- clean TiN(100) vs. a-HfO2 with 6.7 OH/nm², initial uptake of MoO2Cl2 after the inhibitor pyridine (100 Pa; a layer with a one-molecule gap in each cell wherever it stays), precursor at 10 Pa: transition-state theory on optB88-vdW//r²SCAN+rVV10 (no better than guessing on published processes) (remark: r2SCAN+rVV10 missed its lab check on sticking probabilities; first steps on ideal surfaces, not a film's selectivity; one patch of a glass that a learned potential made; the limits are for a further step that takes 1 s or no time; this approach missed its lab check on selectivity; uptake on TiN(100) is rough) lower limit of lg(r_TiN(100)/r_HfO2) at 250 °C -2.0, lower limit of lg(r_TiN(100)/r_HfO2) at 400 °C -5.6, lower limit of lg(r_TiN(100)/r_HfO2) at 550 °C -7.8, log10 of the TiN(100)/HfO2 uptake rate ratio, upper limit, at 250 °C 0.0, log10 of the TiN(100)/HfO2 uptake rate ratio, upper limit, at 400 °C 0.0, log10 of the TiN(100)/HfO2 uptake rate ratio, upper limit, at 550 °C 0.1